DFT results

Compound & Space group & Functional & Remark & Result \\
\hline
Sn$_2$Te$_3$ & Pnma & r2SCAN+rVV10 & - & elastic constant (C44) 15.1 GPa; elastic constant (C55) 16.3 GPa; elastic constant (C66) 14.7 GPa \\
CCr$_2$Zn & P6$_3$/mmc & r²SCAN & - & elastic constant (C11) 311 GPa; elastic constant (C12) 61.6 GPa; elastic constant (C13) 84.0 GPa; elastic constant (C33) 267 GPa; elastic constant (C44) 110 GPa \\
Ir$_2$SiSr$_2$ & C2/c & r²SCAN & - & elastic constant (C11) 143 GPa; elastic constant (C12) 77.4 GPa; elastic constant (C13) 80.9 GPa; elastic constant (C22) 112 GPa; elastic constant (C23) 61.1 GPa; elastic constant (C33) 149 GPa \\
CuLaSe$_3$Sr & Cmcm & r2SCAN+rVV10 & - & elastic constant (C11) 108 GPa; elastic constant (C12) 34.7 GPa; elastic constant (C13) 21.6 GPa; elastic constant (C22) 65.5 GPa; elastic constant (C23) 33.2 GPa; elastic constant (C33) 89.7 GPa \\
CaCuF$_6$ & C2/m & r²SCAN & elastically unstable & elastic constant (C46) -22.6 GPa \\
VCoCuAl & F-43m & r²SCAN & - & elastic constant (C11) 208 GPa; elastic constant (C12) 145 GPa; elastic constant (C44) 111 GPa \\
AlC4N2H4Br3 & C2/c & r2SCAN+rVV10 & - & elastic constant (C11) 29.2 GPa; elastic constant (C12) 8.4 GPa; elastic constant (C13) 20.1 GPa; elastic constant (C22) 18.0 GPa; elastic constant (C23) 7.4 GPa; elastic constant (C33) 52.5 GPa \\
Bi$_2$HfNi$_4$Sb$_2$Zr$_2$ & I$\bar{4}$2m & r²SCAN & - & elastic constant (C11) 207 GPa; elastic constant (C12) 65.3 GPa; elastic constant (C13) 66.6 GPa; elastic constant (C33) 202 GPa; elastic constant (C44) 58.8 GPa; elastic constant (C66) 63.9 GPa \\
Y2OS & P4/nmm & r²SCAN & - & elastic constant (C11) 168 GPa; elastic constant (C12) 73.1 GPa; elastic constant (C13) 40.4 GPa; elastic constant (C33) 142 GPa; elastic constant (C44) 23.8 GPa; elastic constant (C66) 93.2 GPa \\
Ca$_8$Mg$_2$Pd & C2/m & r²SCAN & - & elastic constant (C44) 9.2 GPa; elastic constant (C55) 10.0 GPa; elastic constant (C66) 12.1 GPa; elastic constant (C15) -2.6 GPa; elastic constant (C25) 4.9 GPa; elastic constant (C35) -3.8 GPa \\
BaN$_4$Ni$_2$ & Cmmm & r²SCAN & - & elastic constant (C11) 110 GPa; elastic constant (C12) 51.5 GPa; elastic constant (C13) 17.2 GPa; elastic constant (C22) 69.5 GPa; elastic constant (C23) 26.4 GPa; elastic constant (C33) 673 GPa \\
NaSrAs & P-62m & r2SCAN+rVV10 & - & elastic constant (C11) 72.7 GPa; elastic constant (C12) 18.3 GPa; elastic constant (C13) 20.2 GPa; elastic constant (C33) 87.0 GPa; elastic constant (C44) 32.8 GPa \\
Al$_3$NiTi$_2$ & P6$_3$/mmc & r²SCAN & - & elastic constant (C11) 262 GPa; elastic constant (C12) 56.7 GPa; elastic constant (C13) 71.7 GPa; elastic constant (C33) 275 GPa; elastic constant (C44) 103 GPa \\
plumbic oxide (PbO$_2$) & P2$_1$/m & r2SCAN+rVV10 & - & elastic constant (C11) 59.9 GPa; elastic constant (C12) 17.8 GPa; elastic constant (C13) 12.7 GPa; elastic constant (C22) 158 GPa; elastic constant (C23) 10.4 GPa; elastic constant (C33) 20.5 GPa \\
MgRuTaO6 & P42nm & r²SCAN & - & elastic constant (C11) 251 GPa; elastic constant (C12) 179 GPa; elastic constant (C13) 128 GPa; elastic constant (C33) 404 GPa; elastic constant (C44) 94.9 GPa; elastic constant (C66) 194 GPa \\
P$_2$Pd$_5$Sr$_2$ & P4/mmm & r²SCAN & - & elastic constant (C11) 143 GPa; elastic constant (C12) 72.5 GPa; elastic constant (C13) 82.9 GPa; elastic constant (C33) 149 GPa; elastic constant (C44) 52.6 GPa; elastic constant (C66) 38.9 GPa \\
C$_3$Cr$_2$Gd$_2$ & C2/m & r²SCAN & - & elastic constant (C46) 19.4 GPa \\
C$_{11}$H$_{12}$O$_2$S$_2$ & P2$_1$ & r2SCAN+rVV10 & - & elastic constant (C46) 1.9 GPa \\
Cu$_4$TiZn$_5$ & P4/mmm & r²SCAN & - & elastic constant (C11) 167 GPa; elastic constant (C12) 101 GPa; elastic constant (C13) 121 GPa; elastic constant (C33) 150 GPa; elastic constant (C44) 104 GPa; elastic constant (C66) 78.2 GPa \\
Nb$_3$Ti$_5$ & Pmm2 & r²SCAN & - & elastic constant (C44) 21.3 GPa; elastic constant (C55) 30.3 GPa; elastic constant (C66) 29.0 GPa \\
beta-zinc tetraborate & - & r²SCAN & - & elastic constant (C11) 465 GPa; elastic constant (C12) 167 GPa; elastic constant (C13) 134 GPa; elastic constant (C22) 378 GPa; elastic constant (C23) 121 GPa; elastic constant (C33) 462 GPa \\
Ge$_3$TaTi$_4$ & I4/mcm & r²SCAN & - & elastic constant (C11) 308 GPa; elastic constant (C12) 101 GPa; elastic constant (C13) 77.8 GPa; elastic constant (C33) 245 GPa; elastic constant (C44) 44.7 GPa; elastic constant (C66) 116 GPa \\
ZrTiAsP & P63mc & r²SCAN & - & elastic constant (C11) 217 GPa; elastic constant (C12) 82.7 GPa; elastic constant (C13) 93.9 GPa; elastic constant (C33) 244 GPa; elastic constant (C44) 126 GPa \\
F$_6$PSb & Pm & r2SCAN+rVV10 & - & elastic constant (C11) 28.0 GPa; elastic constant (C12) 5.2 GPa; elastic constant (C13) 16.9 GPa; elastic constant (C22) 27.2 GPa; elastic constant (C23) 7.3 GPa; elastic constant (C33) 52.3 GPa \\